Computed values

Crystal & Space group & Method & Result \\
\hline
C28H24N2S2 & P-1, no. 2 & r2SCAN+rVV10 & electrons per atom (filled shells, C 2p) 2.8; band centre from the valence band top (filled shells, C 2p) -5.02 eV; electrons per atom (filled shells, H 1s) 0.7; band centre from the valence band top (filled shells, H 1s) -6.03 eV; electrons per atom (filled shells, N 2p) 3.3; band centre from the valence band top (filled shells, N 2p) -4.00 eV \\
MnH2P2O7 & C2/c, no. 15 & r2SCAN+U & electrons per atom (filled shells, Mn 3d) 5.1; band centre from the valence band top (filled shells, Mn 3d) -1.84 eV; electrons per atom (filled shells, H 1s) 0.4; band centre from the valence band top (filled shells, H 1s) -8.80 eV; electrons per atom (filled shells, P 3p) 1.1; band centre from the valence band top (filled shells, P 3p) -6.74 eV \\
Péligot's salt (CrKO3Cl) & - & r2SCAN meta-GGA & electrons per atom (filled shells, K 3p) 6.0; band centre from the valence band top (filled shells, K 3p) -10.65 eV; electrons per atom (filled shells, Cr 3d) 4.0; band centre from the valence band top (filled shells, Cr 3d) -3.26 eV; electrons per atom (filled shells, Cl 3p) 5.4; band centre from the valence band top (filled shells, Cl 3p) -1.42 eV \\
Ce2Ir2Pb & P4/mbm & r2SCAN meta-GGA & electrons per atom (filled shells, Pb 6s) 1.5; band centre from the Fermi level (filled shells, Pb 6s) -8.95 eV; electrons per atom (filled shells, Pb 6p) 2.4; band centre from the Fermi level (filled shells, Pb 6p) -2.70 eV \\
ZrHf2CaN4 & Imma, no. 74 & r2SCAN meta-GGA & electrons per atom (filled shells, Hf 5d) 2.2; band centre from the Fermi level (filled shells, Hf 5d) -4.70 eV; electrons per atom (filled shells, Zr 4d) 2.5; band centre from the Fermi level (filled shells, Zr 4d) -3.95 eV; electrons per atom (filled shells, N 2p) 4.3; band centre from the Fermi level (filled shells, N 2p) -4.78 eV \\
La2Ge3 & P-1, no. 2 & r2SCAN meta-GGA & electrons per atom (filled shells, Ge 4p) 2.7; band centre from the Fermi level (filled shells, Ge 4p) -2.40 eV \\
Pa3ScN6 & Cmc21, no. 36 & r2SCAN meta-GGA & electrons per atom (filled shells, Sc 3d) 1.4; band centre from the valence band top (filled shells, Sc 3d) -2.26 eV; electrons per atom (filled shells, Pa 6d) 1.9; band centre from the valence band top (filled shells, Pa 6d) -3.08 eV; electrons per atom (filled shells, Pa 5f) 1.5; band centre from the valence band top (filled shells, Pa 5f) -1.59 eV \\
Eu3Ga2P4 & C2/c & r2SCAN meta-GGA & electrons per atom (filled shells, P 3p) 3.8; band centre from the Fermi level (filled shells, P 3p) -3.28 eV \\
AgLa3N3 & P4/mmm, no. 123 & r2SCAN meta-GGA & electrons per atom (filled shells, Ag 4d) 9.5; band centre from the Fermi level (filled shells, Ag 4d) -5.80 eV; electrons per atom (filled shells, La 5d) 1.6; band centre from the Fermi level (filled shells, La 5d) -2.66 eV; electrons per atom (filled shells, La 4f) 0.2; band centre from the Fermi level (filled shells, La 4f) -2.39 eV \\
Au3Ti2 & P4/nmm, no. 129 & r2SCAN meta-GGA & electrons per atom (filled shells, Ti 3d) 2.9; band centre from the Fermi level (filled shells, Ti 3d) -1.82 eV; electrons per atom (filled shells, Au 5d) 9.6; band centre from the Fermi level (filled shells, Au 5d) -5.21 eV \\
Pb(XeF2)3(PF6)2 & C2/m & r2SCAN+rVV10 & electrons per atom (filled shells, Pb 6s) 1.9; band centre from the valence band top (filled shells, Pb 6s) -3.72 eV; electrons per atom (filled shells, Pb 6p) 0.6; band centre from the valence band top (filled shells, Pb 6p) -3.99 eV; electrons per atom (filled shells, P 3p) 0.8; band centre from the valence band top (filled shells, P 3p) -5.83 eV \\
C18H26N2Se2Sn & C2, no. 5 & r2SCAN+rVV10 & electrons per atom (filled shells, Sn 5p) 1.6; band centre from the valence band top (filled shells, Sn 5p) -2.27 eV; electrons per atom (filled shells, C 2p) 2.9; band centre from the valence band top (filled shells, C 2p) -4.92 eV; electrons per atom (filled shells, Se 4p) 4.3; band centre from the valence band top (filled shells, Se 4p) -1.65 eV \\
Pd9Fe2Mn & P4/mmm, no. 123 & r2SCAN meta-GGA & electrons per atom (filled shells, Mn 3d) 5.4; band centre from the Fermi level (filled shells, Mn 3d) -2.86 eV; electrons per atom (filled shells, Fe 3d) 6.3; band centre from the Fermi level (filled shells, Fe 3d) -4.02 eV; electrons per atom (filled shells, Pd 4d) 9.3; band centre from the Fermi level (filled shells, Pd 4d) -2.87 eV \\
UPdPt6 & P4/mmm & r2SCAN meta-GGA & electrons per atom (filled shells, Pt 5d) 8.9; band centre from the Fermi level (filled shells, Pt 5d) -3.38 eV \\
Li5AlCl8 & Cmmm & r2SCAN meta-GGA & electrons per atom (filled shells, Al 3p) 1.6; electrons per atom (filled shells, Cl 3p) 5.6; band centre from the valence band top (filled shells, Cl 3p) -1.40 eV \\
RuTa2Te4 & P-1, no. 2 & r2SCAN+rVV10 & electrons per atom (filled shells, Ru 4d) 7.4; band centre from the Fermi level (filled shells, Ru 4d) -2.56 eV; electrons per atom (filled shells, Ta 5d) 4.1; band centre from the Fermi level (filled shells, Ta 5d) -2.48 eV; electrons per atom (filled shells, Te 5s) 1.8; band centre from the Fermi level (filled shells, Te 5s) -11.48 eV \\